Computed values

PBE0 gives Cd3BeS2Te2 (Pm) a calculated band gap of 1.93 eV.
HSE03 predicts that a Cs₂PdS₂(110) slab (Cmc2₁, #36) (d_slab = 10.6 Å) has a calculated band gap of 1.09 eV.
HSEsol+SOC gives a (001) film of RbNaMgO2 (about 9 Å thick (on the ordered crystal's own axes), with Cs for the outermost Rb) a calculated band gap of 2.77 eV.
PBEsol predicts that Co₂Hf₃Rh (P4/mmm, #123) has a density of electronic states g(E) within roughly 0.2 eV on either side of the Fermi level of 0.994 states/eV per atom, a spin polarisation near the Fermi level of -7.85 % and a maximum spin magnetic moment on a single atom of 0.338 μB.